DFT results

1. AlCu3Ni3Pt (R3m): MACE-MPA-0 (machine-learned potential) minimum optical phonon frequency ω_min at the Γ point (imaginary modes negative) 80.20 cm⁻¹
2. PdPt2Ni8 (C2/m): SevenNet-0 (machine-learned potential) minimum optical phonon frequency ω_min at the Γ point (imaginary modes negative) 82.37 cm⁻¹
3. Mg2CuPt2MnTi2 (P-4m2): MACE-MPA-0 (machine-learned potential) minimum optical phonon frequency ω_min at the Γ point (imaginary modes negative) 50.50 cm⁻¹
4. RhTiLiGe (F-43m): r2SCAN meta-GGA minimum optical phonon frequency ω_min at the Γ point (imaginary modes negative) 194.8 cm⁻¹